DFT results

compound  space group  functional  calculated band gap [eV]
SbAs$_2$Te$_3$I$_3$  #12  r2SCAN+rVV10  0.80
Ni$_3$CoLiSi$_3$  #146  PBE  0.00